DFT results

ωB97X-D3(BJ) predicts that the transition state of the gas-phase ligand exchange Co(Me-amd)2 + BH3 → CoH(Me-amd) + BH2N(C(CH3)(NCH3))(CH3) (quartet path, step 2 of 2; Me-amd: N,N'-dimethylacetamidinate) has a B-N distance (bond that the reaction forms) of 1.40 Å and a B-N Mayer bond order (bond that the reaction forms) of 1.37.